- PtSi in Pnma, on the lattice of NiSi: PBEsol (remark: without LO-TO splitting) maximum zone-center phonon frequency (no LO-TO splitting) 535 cm-1
- PtPdZn2 in Pmmm: PET-OMAD-S (machine-learned potential) (remark: without LO-TO splitting) maximum zone-center phonon frequency (no LO-TO splitting) 205 cm-1
- TaW2MoSi8 in P2/m: PET-MAD-S 1.6 (machine-learned potential) (remark: without LO-TO splitting) maximum zone-center phonon frequency (no LO-TO splitting) 417 cm-1
- KNaAl2Te4 in I422, +3% uniaxial strain along [001]: r2SCAN (remark: without LO-TO splitting) maximum zone-center phonon frequency (no LO-TO splitting) 334 cm-1
- Z phase (NbCrN), -1.5% biaxial strain in the (001) plane, other dimensions held: PET-MAD-S 1.6 (machine-learned potential) (remark: without LO-TO splitting) maximum zone-center phonon frequency (no LO-TO splitting) 645 cm-1
- ordered PbS0.75Se0.25 in R-3m: PBE (remark: without LO-TO splitting) maximum zone-center phonon frequency (no LO-TO splitting) 222 cm-1
- BaSrZr2O6 in Imm2: PBEsol (remark: without LO-TO splitting) maximum zone-center phonon frequency (no LO-TO splitting) 785 cm-1
- ZrPtNi2Si4 in Pm: MACE-MPA-0 (machine-learned potential) (remark: doubtful: it relaxed to a cell whose proportions differ from the given one's by over 8%; without LO-TO splitting) maximum zone-center phonon frequency (no LO-TO splitting) 367 cm-1
- CdZn2Te3 in P63mc: PBEsol (remark: without LO-TO splitting) maximum zone-center phonon frequency (no LO-TO splitting) 196 cm-1
- Zr3Si3N8 in P-6: MACE-MPA-0 (machine-learned potential) (remark: without LO-TO splitting) maximum zone-center phonon frequency (no LO-TO splitting) 767 cm-1
- CsCl-type LiMg, at 6 GPa: r2SCAN (remark: without LO-TO splitting) maximum zone-center phonon frequency (no LO-TO splitting) 398 cm-1
- CoZrP2 in P4/nmm: SevenNet-0 (machine-learned potential) (remark: without LO-TO splitting) maximum zone-center phonon frequency (no LO-TO splitting) 373 cm-1